Simulation summary

crystal & symmetry & case & method & result \\
\hline
antifluorite K$_2$Te & - & iodine replacing tellurium, on 1 of 8 sublattice sites & r2SCAN & lattice parameter a 8.247 Å; ⟨d⟩ from the doped site to its 8 NNs 3.714 Å; relative variation of the volume per atom 2.238 % \\
InGaAl4N6 & Cm & - & PBE0@PBE & theoretical energy gap 4.18 eV \\